Crystal, Symmetry, System, Method, Remark, Result
AlN (aluminum nitride), -, "Zr replacing Al adjacent to a H interstitial defect (Zr_{Al}–H_{i}), charge +1, spin 1/2, about Cs symmetry, nucleus: H with 2 Al at 2.01 Å, 4 N at 2.04 to 2.29 Å and 1 Zr at 2.09 Å, part of the defect and with the most spin", DD-PBE0 on HSE06 geometries, this charge is never the stable one, isotropic ¹H hyperfine coupling a 1027 MHz; axial ¹H hyperfine coupling b (A∥ = a + 2b) 3.87 MHz; net spin on the atom (in its Voronoi cell) 0.501 electrons
HfSiO4, I41/amd, "Si on Hf's site next to interstitial H, charge 0, spin 1/2, about C1 symmetry, nucleus: H with 1 O at 0.98 Å, part of the defect, 2.31 Å from the atom with the most spin", r²SCAN on HSE06 geometries, this charge is never the stable one, isotropic ¹H hyperfine coupling a -8.69 MHz; axial ¹H hyperfine coupling b (A∥ = a + 2b) 12.8 MHz; net spin on the atom (in its Voronoi cell) 0.098 electrons
HfZrO4, Pc, "Si on Hf's site next to interstitial H, polar orthorhombic phase, Hf and Zr in alternate (001) planes, charge 0, spin 1/2, about C1 symmetry, nucleus: H with 1 O at 1.00 Å, part of the defect, 1.89 Å from the atom with the most spin", DFT-HSE06, this charge is never the stable one, isotropic ¹H hyperfine coupling a -5.18 MHz; axial ¹H hyperfine coupling b (A∥ = a + 2b) 35.9 MHz; net spin on the atom (in its Voronoi cell) 0.221 electrons; net s spin on the atom (in its PAW sphere) 0.001 electrons; net p spin on the atom (in its PAW sphere) 0.021 electrons
beta-gallium oxide, -, "Zn replacing Ga adjacent to a H interstitial defect (Zn_{Ga}–H_{i}), charge +1, spin 1/2, on the Ga site with 4 O at a mean 1.84 Å, about C1 symmetry, nucleus: H with 1 O at 1.02 Å, part of the defect, 3.27 Å from the atom with the most spin", DD-PBE0 on HSE06 geometries, -, isotropic ¹H hyperfine coupling a 0.00 MHz; axial ¹H hyperfine coupling b (A∥ = a + 2b) 1.76 MHz; net spin on the atom (in its Voronoi cell) 0.000 electrons